Calculated properties

crystal & case & functional & remark & result \\
\hline
amorphous Al2O3 with 7.2 OH per nm² & C atom (bonded to 4 C; one of 2 alike) of intact adsorbed 2,2,6,6-tetramethyl-3,5-heptanedione (enol), coverage 0.45 per nm² & PBEsol ΔSCF on r2SCAN+rVV10 geometries & its lab check passed, but had no case like this; one small patch, and a learned potential made the glass; the surface is metastable, as it has a lower form & C 1s binding energy (referenced to the vacuum level of the adsorbate-free surface, calibrated to one measured line) 290.85 eV \\
adsorbate-free Rh (111) facet & C atom (bonded to H and 2 C, and to Rh of the surface; one of 6 alike) of intact adsorbed CoCp2, surface coverage 1.01 nm⁻² & PBEsol ΔSCF on r2SCAN+rVV10 geometries & its lab check passed, but had no case like this; partly dissociated, with a bond stretched by over 18%; includes a rearrangement of the slab & C 1s binding energy (referenced to the Fermi level, calibrated to one measured line) 284.31 eV \\
bare AlN (10-10) substrate & C atom (in C4H10Ga; bonded to 2 H, C and Ga; one of 2 alike) of reacted GaEt3 (split into C4H10Ga (on Al and N) and C2H5 (on Al)), surface coverage 1.08 nm⁻² & PBEsol ΔSCF on r2SCAN+rVV10 geometries & its lab check passed, but had no case like this; other products may be lower & C 1s binding energy (referenced to the vacuum level of the adsorbate-free surface, calibrated to one measured line) 289.44 eV \\
hydroxylated monoclinic HfO2(-111), with 2.3 terminal OH, 2.3 bridging OH and 2.3 H2O per nm² & C atom (bonded to O and 2 C; one of 2 alike) of intact adsorbed acetylacetone (enol), coverage 0.76 per nm² & HSE06 ΔSCF on r2SCAN+rVV10 geometries & its lab check passed, but had no case like this; at best metastable, as a reacted form is lower; less sure, as electrons probably drifted into a level that the hole pulls down & C 1s binding energy (referenced to the vacuum level of the adsorbate-free surface, calibrated to one measured line) 293.17 eV \\
anatase TiO2(001) hydroxylated to 4.7 terminal OH groups/nm² & C atom (bonded to 2 O and C) of intact adsorbed EtCOOH, surface coverage 0.78 nm⁻² & HSE06 ΔSCF on r2SCAN+rVV10 geometries & the real surface's full reconstruction is left out; less sure, as electrons probably drifted into a level that the hole pulls down & C 1s binding energy (referenced to the vacuum level of the adsorbate-free surface, calibrated to one measured line) 295.02 eV \\
hydroxylated hexagonal La2O3(0001) (10.0 OH/nm²) & C atom (in C7H11HfN; bonded to H, 2 C and Hf; one of 5 alike) of the adsorbed product of the step O-H* + O-Hf(C5H5)(NMe2)2* → (O)2Hf(C5H5)(NMe2)* + HNMe2 (earlier: HfCp(NMe2)3 binds at O-H and loses NMe2 as HNMe2), surface coverage 0.83 nm⁻² & PBEsol ΔSCF on r2SCAN+rVV10 geometries & its lab check passed, but had no case like this; one of several forms of this termination; the surface is metastable, as it has a lower form; the product may have lower forms; a little less sure, as it converged slowly & C 1s binding energy (referenced to the vacuum level of the adsorbate-free surface, calibrated to one measured line) 288.79 eV \\
hydroxylated monoclinic ZrO2(001) surface (7.5 bridging OH/nm²) & C atom (in C8H24N4Ta; bonded to 3 H and N; one of 8 alike) of the adsorbed product of the step O-H* + Ta(NMe2)5 → O-Ta(NMe2)4* + HNMe2, surface coverage 0.93 nm⁻² & HSE06 ΔSCF on r2SCAN+rVV10 geometries & its lab check passed, but had no case like this; the product may have lower forms & C 1s binding energy (referenced to the vacuum level of the adsorbate-free surface, calibrated to one measured line) 290.35 eV \\
adsorbate-free Al (111) facet & C atom (in C5H7O2; bonded to O and 2 C; one of 2 alike) of the adsorbed product of the step Cu(acac)2 → Cu(acac)* + acac*, surface coverage 0.91 nm⁻² & RPBE ΔSCF on r2SCAN+rVV10 geometries & its lab check passed, but had no case like this; the product may have lower forms & C 1s binding energy (referenced to the Fermi level, calibrated to one measured line) 285.59 eV \\
Mo(110), with half a layer of O in threefold hollows (2×1) & C atom (in C6H14N; bonded to H, N and 2 C; C-N 1.49 Å, C-C 1.53 to 1.54 Å) of the adsorbed product of the step SiH3(NiPr2) → SiH3* + NiPr2*, coverage 0.89 per nm² & PBEsol ΔSCF on r2SCAN+rVV10 geometries & its lab check passed, but had no case like this; the product may have lower forms & C 1s binding energy (referenced to the Fermi level, calibrated to one measured line) 285.25 eV \\
amorphous SiO2 with 4.1 OH groups/nm² & C atom (in C5H5Zr; bonded to H, 2 C and Zr; one of 5 alike) of the adsorbed product of the step O-H* + (O)2Zr(C5H5)(NMe2)* → (O)3Zr(C5H5)* + HNMe2 (earlier: ZrCp(NMe2)3 binds at O-H and loses NMe2 as HNMe2, then the grafted group loses NMe2 as HNMe2 to another O-H), surface coverage 0.69 nm⁻² & HSE06 ΔSCF on r2SCAN+rVV10 geometries & its lab check passed, but had no case like this; one small patch, and a learned potential made the glass; the surface is metastable, as it has a lower form; the product may have lower forms & C 1s binding energy (referenced to the vacuum level of the adsorbate-free surface, calibrated to one measured line) 290.68 eV \\
bare GaAs (110) substrate & C atom (bonded to 3 H and N; one of 8 alike) of intact adsorbed Hf(NMe2)4, surface coverage 0.74 nm⁻² & HSE06 ΔSCF on r2SCAN+rVV10 geometries & its lab check passed, but had no case like this & C 1s binding energy (referenced to the vacuum level of the adsorbate-free surface, calibrated to one measured line) 290.76 eV \\
adsorbate-free Ru (0001) facet & C atom (bonded to 2 H, N and C; one of 8 alike) of intact adsorbed Hf(NEt2)4, surface coverage 0.63 nm⁻² & PBEsol ΔSCF on r2SCAN+rVV10 geometries & its lab check passed, but had no case like this & C 1s binding energy (referenced to the Fermi level, calibrated to one measured line) 285.49 eV \\
bare β-Si3N4(0001) & C atom (bonded to O and Co, and to N of the surface; one of 2 alike) of intact adsorbed CoCp(CO)2, coverage 0.67 per nm² & PBEsol ΔSCF on r2SCAN+rVV10 geometries & its lab check passed, but had no case like this; the surface is metastable, as it has a lower form; less sure, as electrons probably drifted into a level that the hole pulls down & C 1s binding energy (referenced to the vacuum level of the adsorbate-free surface, calibrated to one measured line) 292.73 eV \\
adsorbate-free W (110) facet & C atom (in C4O4W; bonded to O and W, and to 3 W of the surface; one of 2 alike) of the adsorbed product of the step W(CO)5* → W(CO)4* + CO* (earlier: W(CO)6 dissociates at its bond to CO), surface coverage 0.88 nm⁻² & PBEsol ΔSCF on r2SCAN+rVV10 geometries & its lab check passed, but had no case like this; the product may have lower forms & C 1s binding energy (referenced to the Fermi level, calibrated to one measured line) 284.59 eV \\
Si0.5Ge0.5(100)-(2×1), with one H on each dimer atom & C atom (in CH3Zn; bonded to 3 H and Zn) of reacted ZnMe2 (split into CH3Zn (on Ge) and CH3 (on Si)), coverage 0.82 per nm² & PBEsol ΔSCF on r2SCAN+rVV10 geometries & its lab check passed, but had no case like this; one random arrangement of the alloy; other products may be lower; a charge-transfer final state, so the main line may lie higher & C 1s binding energy (referenced to the vacuum level of the adsorbate-free surface, calibrated to one measured line) 288.65 eV \\
distorted, bare (100) slab of cubic TaN & C atom (bonded to O and Co; one of 2 alike) of intact adsorbed dicobalt hexacarbonyl tert-butylacetylene, surface coverage 0.65 nm⁻² & PBEsol ΔSCF on r2SCAN+rVV10 geometries & its lab check passed, but had no case like this; the thin slab distorts; the surface is metastable, as it has a lower form; a lower magnetic state wasn't used; partly dissociated, with a bond stretched by over 18%; the slab is probably too thin, so it may be 0.4 eV off & C 1s binding energy (referenced to the Fermi level, calibrated to one measured line) 286.13 eV \\